DFT results

At the r2SCAN+rVV10 level, La$_{2}$SnS$_{5}$ (space group Pbam, orthorhombic) shows a formation enthalpy of -1.82 eV/atom. At the DFT (PBEsol) level, Ta$_{3}$In (space group P4/mmm, tetragonal) shows a formation enthalpy of 0.02 eV/atom.